First-principles data

Within PBE+D4, Li2CdSiTe4 (I-4) is found to have a C33 of 44.32 GPa and a C44 of 18.61 GPa.

Within PET-OMat-S+D3(BJ) (machine-learned potential), YSc2N3 (yttrium scandium nitride) (P-3m1) (+2% [0001] uniaxial strain, lateral dimensions fixed) is found to have a lowest optical phonon frequency at Γ (imaginary shown as negative) of 142.6 1/cm.

Within PBE0@PBE, GeBiSb3Te7 (P3m1) (-2.4% [1-100] uniaxial strain, lateral dimensions fixed) (remark: doubtful: the step to a band edge, which was taken from another method's bands, may not hold here) is found to have a computed smallest direct gap of 0.664 eV.

Within RPBE, TaC (F-43m) is found to have a bulk modulus of 216 GPa. Experimentally, TaC (Fm-3m) has a bulk modulus of 330 GPa.

Within r2SCAN meta-GGA, YVO4 (yttrium vanadium oxide) (I4_1/amd) is found to have a net magnetization of 0.0 μ_B/atom.

Within PET-OMAD-S (machine-learned potential), BiRuO3 (bismuth ruthenium oxide) (R3c) (-3.6% biaxial strain parallel to (0001), zero out-of-plane strain) is found to have an E_strained − E_unstrained of 53.32 meV atom⁻¹ and a mean biaxial stress (tension positive) of -21.98 GPa.

SrMnSbF (P4/nmm) (+1.5% biaxial strain parallel to (001), zero out-of-plane strain) was studied in DFT (PBE), where its computed smallest direct gap equals 0.902 eV.

Within DFT (PBEsol), zinc-blende Sn0.5Ge0.5 is found to have a unit-cell parameter a of 6.113 Å, a crystallographic density D_x of 5.564 g/cm³ and a ⟨d_NN⟩ of 2.647 Å.

Within HSE06 hybrid DFT, ScHf2TaO8 (I-4) (+2% biaxial strain in the (001) plane) is found to have a computed smallest direct gap of 5.378 eV.

Within DFT-LDA, δ-AuSn (P6_3/mmc) is found to have a density of states N(E) averaged over approximately E_F ± 0.2 eV of 0.319 states/eV per atom and a Fermi velocity averaged over the Fermi surface of 11.58 10⁵ m/s.

Within rev-vdW-DF2, TaSi2C3 (Imm2) (+3% biaxial strain in the (001) plane) is found to have a density of states N(E) averaged over approximately E_F ± 0.2 eV of 0.224 states/eV per atom, an E_strained − E_unstrained of 20.70 meV atom⁻¹ and a mean biaxial stress (tension positive) of 9.015 GPa.

Within PET-OMAD-S (machine-learned potential), TaN (P-62m) (+1.5% biaxial strain in the (0001) plane) is found to have an E_strained − E_unstrained of 9.823 meV atom⁻¹ and a mean biaxial stress (tension positive) of 9.019 GPa.

Within DFT (PBE), ordered Ga0.5Al1.5O3 (Cm) (ε_[100] = -1%, uniaxial) is found to have a longest O–neighbour distance in the first coordination sphere of 2.090 Å and an average strain perpendicular to the loading direction of 0.287 %.

Within DFT (PBEsol), TiNb2TaC4 (titanium niobium tantalum carbide) (P2/m) (remark: without LO-TO splitting) is found to have a highest optical phonon frequency at Γ of 721 1/cm.

BaSrTiHfO6 (I-4) ((110)-plane biaxial strain: -2%) was studied in PET-MAD-S 1.6 (machine-learned potential), where its volume equals 13 Å³/atom.

Mg2HfGeO6 (R3) (+1.5% biaxial strain in the (0001) plane) was studied in PET-OMat-S+D3(BJ) (machine-learned potential), where its E_strained − E_unstrained equals 6.024 meV atom⁻¹ and its mean biaxial stress (tension positive) equals 5.809 GPa.